Calculated properties

formula; space group; case; theory; remark; result
InAsS; Pnma; -; LDA; -; volume per atom 23 A^3/atom
PbMg2O4; Pbam; -; r²SCAN; -; enthalpy of formation -2.0 eV per atom
Zn4TeSe2S; I-42m; -; r²SCAN+rVV10 with the gap of HSE06, with independent particles; -; "largest principal refractive index in the long-wavelength limit 2.51; effective single-oscillator energy 5.8 eV"
GaMo4Se4S4; F-43m; -; time-dependent r²SCAN; -; main peak position of the TDDFT energy-loss function 22.1 eV
MgZr4O9; C2/m; temperature: 300, mass of: Zr, mass: 47.9; Boltzmann equation in r²SCAN, with Zr's mass set to 47.9; -; "r2SCAN Boltzmann-transport lattice thermal conductivity κ_lat at 300 K, averaged over x, y and z, with the mass of one element artificially changed 6.85 W/(m K); isotopically pure average lattice thermal conductivity at 300 K (r2SCAN, BTE, one element's mass changed) 6.89 W/(m K); mean fractional linewidth ⟨Γ/ω⟩ at T = 300 K from the phonon BTE (r2SCAN, one element assigned a different mass) 2.23 %; wave-like tunneling fraction of the lattice thermal conductivity at 300 K from the Boltzmann transport equation in r2SCAN with the mass of one element altered 13.87 %; 4-phonon to total scattering rate ratio τ_4ph⁻¹/τ_tot⁻¹ for heat-carrying modes with one element's mass rescaled (phonon BTE, r2SCAN, 300 K) 6.3 %; phonon MFP at 50% κL accumulation at 300 K from the r2SCAN BTE with the atomic mass of one element modified 18.2 nm"
clinopyroxene MgGeO3; -; -; r²SCAN; -; phonon thermal conductivity κph in the direction where it is highest, from the Boltzmann equation with r2SCAN at 600 K 8.65 W/(m K)
Ba3Fe2O6; I4/mmm; -; r²SCAN+U; -; total magnetic moment per atom 0.0 μB per atom
β-ZnP2(100) surface; -; -; r²SCAN+rVV10; -; VBM depth below vacuum 4.6 eV
HfTiGe4; Amm2; -; the RPA on formation and cohesion (on r²SCAN's orbitals); from hcp Ti; formation energy E_f at the RPA level -0.41 eV per atom
Nd2Pt8Si(010) surface; Amm2; -; r²SCAN; -; specific surface energy 1.8 J m⁻²
SrIrIn4; Pmma; -; the bands' velocities (r²SCAN, with PBEsol's spin-orbit correction); -; Drude plasma energy at the r2SCAN level, with any correction for the spin-orbit interaction 3.17 eV
SrZn2O3; Cmc21; temperature: 300; Boltzmann equation in r²SCAN; -; "κl,avg at T = 300 K (r²SCAN) 4.5 W/(m K); r2SCAN BTE phonon thermal conductivity κph in the direction of poorest heat conduction at 300 K 3.44 W/(m K); ratio of maximum to minimum directional lattice thermal conductivity at 300 K from the Boltzmann transport equation with the r2SCAN functional 1.58; mean relative phonon linewidth at 300 K (BTE, r2SCAN) 2.38 %; wave-like tunneling fraction of the lattice thermal conductivity at 300 K from the Boltzmann transport equation with r2SCAN 5.61 %"